| Crystal | Case | Method | Remark | VBM depth below vacuum [eV] |
|---|---|---|---|---|
| tin diiodide | free-standing 2D crystal | r²SCAN | - | 6.1 |
| AsSbSeTe2 | free-standing 2D crystal | PBE | doubtful | 4.7 |
| indium monoselenide | free-standing 2D crystal | HSE06@PBE | - | 6.4 |
| cadmium(II) fluoride | free-standing 2D crystal | PBE | - | 8.8 |